Relaxed structures from a DFT study of the aqueous cleavage of the Ti-O bond of Ti(OH)2F-OTi(OH)3 (a cluster model of TiO2) by HCl; 3 further explicit waters, its parts already together

They can include metastable forms and fragments. Learned potentials proposed many of the starting structures.

An intermediate (1 Cl, 1 F, 12 H, 9 O and 2 Ti atoms, singlet), relaxed in B3LYP-D4 in a continuum of water:
25
pbc="F F F"
O -0.85 0.993 -1.154
Ti -0.98 -0.709 -0.309
O -1.401 -2.5 -0.145
O -1.769 -0.032 1.261
O 0.756 -0.716 0.335
Ti 2.013 0.269 1.157
O 1.469 1.795 -0.272
O 3.477 -0.234 0.171
F 2.302 -0.796 2.623
Cl 3.234 2.166 2.152
O -0.24 -1.374 -2.325
O -2.951 -0.681 -1.396
O 0.37 1.131 2.341
H -1.135 1.193 -2.057
H -1.902 -3.048 -0.766
H -2.16 -0.664 1.885
H 0.565 1.625 -0.682
H 4.363 0.12 0.345
H -3.38 0.188 -1.453
H 0.15 -2.262 -2.352
H 0.409 -0.785 -2.743
H 1.498 2.719 0.017
H -3.627 -1.289 -1.054
H 0.304 2.096 2.4
H -0.516 0.794 2.024

An intermediate (1 Cl, 1 F, 12 H, 9 O and 2 Ti atoms, singlet), relaxed in B3LYP-D4 in a continuum of water:
25
pbc="F F F"
O -0.658 -0.712 -2.096
Ti -0.343 1.253 -1.15
O -2.068 1.724 -1.61
O 0.334 2.907 -0.696
O -0.509 0.416 0.396
Ti -0.539 -1.253 1.315
O -0.862 -2.297 0.057
O 1.739 0.488 -1.283
F -2.186 -1 2.144
Cl 1.955 -1.36 1.236
O 0.206 1.707 -3.259
O 0.123 0.04 3.448
O -0.288 -2.819 2.878
H 1.034 0.366 3.378
H -2.783 1.07 -1.577
H 0.778 3.047 0.155
H -0.145 -2.439 3.761
H 2.415 1.183 -1.239
H -0.727 -1.42 -1.396
H -0.42 0.837 3.562
H -0.473 1.496 -3.921
H 0.016 -1.01 -2.726
H 1.923 -0.11 -0.519
H 1.035 1.334 -3.603
H 0.442 -3.447 2.745

An intermediate (1 Cl, 1 F, 12 H, 9 O and 2 Ti atoms, singlet), relaxed in B3LYP-D4 in a continuum of water:
25
pbc="F F F"
O -0.677 -0.364 1.592
Ti 0.679 0.916 0.387
O -0.788 1.996 -0.034
O 2.082 2.034 -0.044
O 0.603 -0.256 -0.909
Ti 0.116 -2.078 -1.308
O -0.816 -2.537 -0.01
O 0.724 1.872 2.391
F 0.061 -3.393 -2.626
Cl 2.335 -2.797 -0.646
O 2.085 -0.426 1.417
O -1.296 -1.142 -2.578
O -2.677 0.827 -1.54
H -1.853 -0.396 -2.181
H -0.974 2.805 0.466
H 2.823 1.709 -0.58
H -3.366 0.492 -0.946
H 0.43 1.333 3.144
H -1.557 0.029 1.704
H -1.904 -1.733 -3.051
H 2.926 -0.026 1.691
H -0.822 -1.222 1.107
H 1.579 2.252 2.654
H 2.318 -1.198 0.852
H -2.032 1.303 -0.951

An intermediate (1 Cl, 1 F, 12 H, 9 O and 2 Ti atoms, singlet), relaxed in B3LYP-D4 in a continuum of water:
25
pbc="F F F"
O 0.838 2.621 -1.715
Ti 0.757 -1.404 0.441
O 2.402 -1.389 -0.362
O 1.098 -0.221 1.838
O 0.064 0.137 -0.715
Ti -1.208 1.693 -0.52
O 0.049 -2.559 -1.347
O -2.381 0.884 0.336
F -1.791 1.581 -2.276
Cl -1.867 3.979 -0.256
O 0.14 2.137 1.123
O -1.377 -1.489 0.882
O 0.812 -3.009 1.321
H 1.412 3.112 -1.105
H -1.585 -1.769 1.787
H 1.097 -0.515 2.763
H -0.472 -3.353 -1.144
H -1.854 -0.621 0.735
H 0.607 3.261 -2.407
H 0.522 1.301 1.52
H -0.212 2.67 1.852
H -0.501 -2.029 -1.947
H 0.772 0.408 -1.323
H 0.067 -3.519 1.675
H 2.609 -1.906 -1.156

The products' complex (1 Cl, 1 F, 12 H, 9 O and 2 Ti atoms, singlet), relaxed in B3LYP-D4 in a continuum of water:
25
pbc="F F F"
O -1.728 1.389 2.905
Ti -1.044 -0.083 2.116
O -0.317 -1.963 1.246
O -1.548 -1.268 3.444
O -1.978 -0.008 0.487
Ti 1.344 -0.586 -1.921
O -0.737 -0.079 -1.833
O 1.472 0.925 -0.489
F 0.865 -1.397 -3.516
Cl 3.644 -0.401 -2.463
O 1.206 1.554 -3.2
O 1.338 -1.813 -0.81
O 0.748 0.473 1.983
H -1.942 -0.923 4.26
H 0.316 -1.917 0.472
H -2.249 1.581 3.698
H 1.014 1.236 2.521
H 1.202 1.822 -0.741
H -2.656 0.682 0.409
H -1.195 -0.069 -0.938
H 1.897 1.641 -3.875
H 1.194 0.763 0.467
H -1.292 -0.616 -2.421
H 0.369 1.634 -3.684
H 0.078 -2.577 1.883

The reactants' complex (1 Cl, 1 F, 12 H, 9 O and 2 Ti atoms, singlet), relaxed in B3LYP-D4 in a continuum of water:
25
pbc="F F F"
O 2.825 -0.512 0.705
Ti 2.201 0.006 -0.888
O 1.698 -1.476 -1.884
O 3.48 0.949 -1.782
O 0.706 1.014 -0.7
Ti -0.764 1.378 0.288
O -0.938 -0.61 1.018
O -0.046 1.785 1.885
F -1.222 3.031 -0.309
Cl 1.16 -0.727 3.277
O -1.896 0.479 -1.343
O -0.875 -2.003 -1.279
O -2.832 1.403 1.088
H 2.333 -0.595 1.566
H 2.304 -2.21 -2.076
H 4.401 1.038 -1.489
H -0.885 -1.313 0.32
H 0.417 1.136 2.472
H 0.068 -1.958 -1.581
H -3.038 0.665 1.686
H -2.858 0.475 -1.216
H -1.223 -2.87 -1.537
H -1.635 -0.462 -1.523
H -0.293 -0.833 1.736
H -3.089 2.211 1.564

The reactants' complex (1 Cl, 1 F, 12 H, 9 O and 2 Ti atoms, singlet), relaxed in B3LYP-D4 in a continuum of water:
25
pbc="F F F"
O -1.275 -0.012 1.707
Ti -1.932 0.189 -0.031
O -3.345 1.324 -0.326
O -1.555 -1.213 -1.201
O -0.518 1.203 -0.572
Ti 1.289 1.149 -0.736
O 3.332 0.424 -0.749
O 1.35 0.193 1.198
F 1.476 1.702 -2.454
Cl 3.015 -2.36 0.483
O 1.835 2.684 0.063
O -3.617 -1.17 0.607
O 1.085 -0.881 -1.436
H -1.685 -0.611 2.35
H -3.2 2.256 -0.557
H -2.095 -2.012 -1.303
H 3.959 1.008 -0.29
H 0.429 0.033 1.547
H -4.251 -0.772 1.226
H 1.602 -1.565 -0.945
H 2.044 2.794 1.004
H -3.371 -2.026 0.995
H 1.818 -0.675 1.216
H 3.479 -0.487 -0.379
H 0.132 -1.173 -1.416

The reactants' complex (1 Cl, 1 F, 12 H, 9 O and 2 Ti atoms, singlet), relaxed in B3LYP-D4 in a continuum of water:
25
pbc="F F F"
O 2.606 0.196 1.291
Ti 1.67 0.199 -0.26
O 0.787 -1.676 0.441
O 2.553 1.431 -1.262
O 0.173 1.108 0.294
Ti -1.608 1.064 0.509
O 0.477 -0.457 -1.969
O -1.75 0.087 2.028
F -1.907 2.86 0.69
Cl 0.751 -1.125 3.454
O -1.924 0.216 -1.134
O 3.035 -1.296 -1.111
O -3.887 0.935 0.615
H 2.189 -0.114 2.131
H 0.694 -1.665 1.43
H 2.32 1.739 -2.152
H -0.491 -0.246 -1.812
H -0.957 -0.254 2.514
H -0.092 -1.893 0.09
H -4.264 1.225 1.461
H -2.733 -0.292 -1.305
H 2.752 -2.22 -1.005
H 3.257 -1.19 -2.05
H 0.718 -0.062 -2.822
H -4.369 1.431 -0.067
